First-principles data

Crystal & Symmetry & System & Method & Remark & Result \\
\hline
TaPt$_{2}$Pd & Pmmn & - & vdW-DF & - & formation energy -0.65 eV/atom \\
RbRuO3 & P21/c & - & DFT-r2SCAN & not the ground state; doubtful & largest spin moment on one atom 0.641 μB \\
BaMg$_{2}$AgSi & I4mm & +3% isotropic strain within the (001) plane & mBEEF & doubtful: the average over energy may be far from the value at the Fermi level itself, and can even change the other way & density of states within about 0.2 eV of the Fermi level 0.430 states/eV per atom \\
SrScS2 & Imma & P-1 order & DFT-PBEsol & - & formation energy -1.97 eV/atom \\